| Crystal | Space group | System | Theory | Remark | Shortest Ru–Se separation, defect charge -1 [Å] | Ru off-site displacement, q = -1 [Å] |
|---|---|---|---|---|---|---|
| As2Se3 | C2/m | Ru on As's site, on the 4i site with 6 Se neighbours at a mean 2.68 Å | DD-RSH-CAM | this charge state isn't settled | 2.48 | 0.19 |